Formula, Symmetry, Case, Functional, Remark, Result, lab value
orthorhombic PrAsTe, Pnma, -, MGGAC, -, largest spin moment on one atom 1.899 μB, -
Cu4MnSi2S7, P1, -, DFT-r2SCAN, -, largest spin moment on one atom 4.302 μB, -
rhombohedral ZnOsF6, R-3, -, DFT-HSE06, -, largest spin moment on one atom 1.700 μB, -
trigonal NaFeO6I, P312, "(11-20) slab, 5.0 Å thick film", DFT-PBEsol, -, largest spin moment on one atom 2.593 μB, -
monoclinic CaCrF5, C2/m, -, TASK, -, largest spin moment on one atom 3.003 μB, -
Na2Fe2OSe2, I4/mmm, "(100) surface, 4.0 Å film", DFT-r2SCAN, -, largest spin moment on one atom 3.387 μB, -
monoclinic Sr12Cd8GeP15, Cm, -, AM05, doubtful, largest spin moment on one atom 0.051 μB, -
cubic KBaSb, F-43m, "substitutional silicon on the antimony site, 1 out of 8", DFT-r2SCAN, doubtful, largest spin moment on one atom 0.544 μB, -
rhombohedral NiGeO3, R-3, "(11-20) slab, 7.4 Å thick film", DFT-r2SCAN, -, largest spin moment on one atom 1.679 μB, -
Li2MgMnF6, R3, -, r2SCAN+rVV10, -, largest spin moment on one atom 4.389 μB, -
tetragonal terbium oxide chloride, P4/nmm, "(100) slab, 5.8 Å thick film", N12-SX, -, largest spin moment on one atom 5.897 μB, -
tetragonal GdTl9Te6, I4/m, -, PBEsol+SOC, -, "largest spin moment on one atom 6.687 μB; largest orbital moment on one atom, in size 0.098 μB", -
MnTiF6, Fm-3m, "(001) surface, 15.8 Å film", r2SCAN+rVV10, -, largest spin moment on one atom 4.375 μB, -
TaVPt6, P4/mmm, "neutral Ta-on-Pt antisite (next to 8 Pt and 4 V), 32-atom cell", DFT-r2SCAN, -, largest spin moment on one atom 2.158 μB, -
rhombohedral AuCoO2, R-3m, "(11-20) slab, 10.0 Å thick film", HISS, -, largest spin moment on one atom 2.987 μB, -
rutile VO2, P42/mnm, "(101) surface, 9.5 Å film", DFT-HSE06, -, largest spin moment on one atom 1.296 μB, -
perovskite InCrO3, -, "(100) slab, 8.0 Å thick film", r2SCAN+rVV10, not the ground state, largest spin moment on one atom 2.540 μB, -
monoclinic HfVSnS6, Cm, -, r2SCAN+D3(BJ), -, largest spin moment on one atom 1.110 μB, -
LiCrCoIO6, R3, -, DFT-r2SCAN, -, largest spin moment on one atom 2.750 μB, -
trigonal KMnVF6, P312, "(11-20) slab, 8.2 Å thick film", DFT-HSE06, -, largest spin moment on one atom 4.446 μB, -
triclinic Na2ZrGe2O7, P-1, "substitutional fluorine on the oxygen site (site 4 of 7), 1 out of 14", DFT-HSE06, "doubtful: differences from other cells or methods may come from unequal k-meshes, smearings or other settings", largest spin moment on one atom 0.145 μB, -
MgOsO4, -, "thin (010)-oriented layer, approximately 13 Å in thickness, {110}-oriented in the parent tetragonal frame, selenium in place of the outermost oxygen", TASK, doubtful: the result may have an error that comes from the set-up or the analysis, largest spin moment on one atom 1.416 μB, -
MgMnHfSe4, Imma, -, DFT-HSE06, -, largest spin moment on one atom 4.515 μB, -
rhombohedral SrPuO4, R-3m, "(11-20) slab, 5.8 Å thick film", DFT-r2SCAN, -, largest spin moment on one atom 3.296 μB, -
Cs2NaTiBr6, -, "thin (110)-oriented layer, thickness ~8 Å, Cl replacing the outermost Br atoms", DFT-r2SCAN, -, largest spin moment on one atom 0.863 μB, -
K3NaFe2O8, P-3m1, -, r2SCAN+rVV10, -, largest spin moment on one atom 1.339 μB, -
rhombohedral NiRhF6, R-3, "(10-10) slab, 5.7 Å thick film", r2SCAN+rVV10, -, largest spin moment on one atom 1.774 μB, -
ZnReF6, R-3, "(11-20) surface, 7.8 Å film", DFT-HSE06, -, largest spin moment on one atom 1.791 μB, -
tetragonal Sr2Ag2NiO2Se2, I4/mmm, -, HISS, -, largest spin moment on one atom 1.755 μB, -
EuZnSbF, -, "thin (100)-oriented layer, thickness ~8 Å, Bi replacing the outermost Sb atoms", HSEsol, -, largest spin moment on one atom 6.738 μB, -
orthorhombic Ga2MnWO8, Cmmm, "(100) slab, 9.5 Å thick film", DFT-r2SCAN, -, largest spin moment on one atom 3.506 μB, -
rhombohedral NaCrSe2, R3m, -, DFT-HSE06, -, largest spin moment on one atom 3.168 μB, "NaCrSe2 (R-3m): ordered moment = 2.3 μB (for Cr, neutron diffraction)"